First-principles data

Formula & Space group & Method & Electronic permittivity in r2SCAN \\
\hline
Tc13ZnSi21P & P-1, #2 & r²SCAN, on the structure from r²SCAN & 21.56 \\
LiPa7As4S12 & P1, #1 & r²SCAN, on the structure from r²SCAN & 13.31 \\
copper antimony ditelluride (CuSbTe2) & P3m1, #156 & r²SCAN, on the structure from HSE06 & 32.55 \\
Sc(CN2)F & Pmmm, #47 & r²SCAN, on the structure from HSE06 & 3.60 \\
NaInTi2O6 & Pmc2_1, #26 & r²SCAN, on the structure from r²SCAN & 5.61 \\
Na2(H2O2)2(O2) & C2/m, #12 & r²SCAN, on the structure from HSE06 & 1.94 \\
PdAsSe & C2/c, #15 & r²SCAN, on the structure from r²SCAN+rVV10 & 14.92 \\
bismuth sulfoiodide (BiSI) & Pmmn, #59 & r²SCAN, on the structure from r²SCAN+D4 & 8.57 \\
NaAuI2 & R-3m & r²SCAN, on the structure from HSE06 & 3.18 \\
BaThP2 & R-3m, #166 & r²SCAN, on the structure from HSE06 & 11.34 \\
SrBi2O(BO3)2 & P6_3, #173 & r²SCAN, on the structure from r²SCAN & 4.28 \\
osarsite (OsAsS) & - & r²SCAN, on the structure from r²SCAN & 15.81 \\
Bi2(CO3)2(SO4) & P-42_1m, #113 & r²SCAN, on the structure from r²SCAN & 3.00 \\
ZnCN2 & I-4m2 & r²SCAN, on the structure from HSE06 & 3.43 \\
potassium hexafluoroarsenate (KAsF6) & P-1, #2 & r²SCAN, on the structure from r²SCAN+rVV10 & 1.79 \\